First-principles data

- LuPt (No. 63): DFT-r2SCAN magnetization M 0.0 μB per atom